First-principles data

Compound & Space group & Theory & Computed band-gap energy (incl. SOC) [eV] \\
\hline
AlMg14CuO16 & #47 & DFT-HSE06 & 2.64 \\
Ca2Au4GaAl3 & P-4m2 & DFT-r2SCAN & 0.00 \\
Al2ZnTa & #139 & DFT-r2SCAN & 0.00 \\
SnSr3N & #65 & r2SCAN+rVV10 & 0.00 \\
Cu2Ir3 & #166 & DFT-r2SCAN & 0.00 \\
La2Am & R-3m & DFT-r2SCAN & 0.00 \\
BiY4N3 & #194 & DFT-HSE06 & 0.00 \\
HfPu2NiS5 & #36 & DFT-r2SCAN & 0.00 \\
LaNiBi2 & P4/nmm & r2SCAN+rVV10 & 0.00 \\
Pt2GdSi & #62 & DFT-r2SCAN & 0.00 \\
Ta2Co3S8 & #55 & DFT-r2SCAN & 0.00 \\
MnPbTl2Cl8 & #10 & r2SCAN+U+rVV10 & 0.00 \\
Al8Ir4V3 & #221 & DFT-r2SCAN & 0.00 \\
SnPbAu2Li4 & #115 & DFT-r2SCAN & 0.00 \\
Au2K8OSe & #65 & DFT-r2SCAN & 0.00 \\
MnIrZnGa & F-43m & DFT-r2SCAN & 0.00 \\
Zn7AuCu5 & #44 & DFT-r2SCAN & 0.00 \\
LuSc3(BO3)4 & P-1 & DFT-HSE06 & 6.25 \\
UEuO4 & #166 & DFT-r2SCAN & 0.00 \\
Y8Ge3PTe4 & #166 & r2SCAN+rVV10 & 0.00 \\
Bi4RhLa2 & #115 & r2SCAN+rVV10 & 0.00 \\
Y6GaTe3Se2 & C2/m & r2SCAN+rVV10 & 0.00 \\
Pt5RuHf2 & #55 & DFT-r2SCAN & 0.00 \\
PaInPb2 & P4/mmm & DFT-r2SCAN & 0.00 \\